Simulation summary

K₂FeNiCl₆ (C2, No. 5) | SevenNet-0 (machine-learned potential) (remark: doubtful: the cell and its end members may not have kept one structure) | ΔE_mix vs. C2/m KFeCl₃ and C2/m KNiCl₃ -6.326 meV atom⁻¹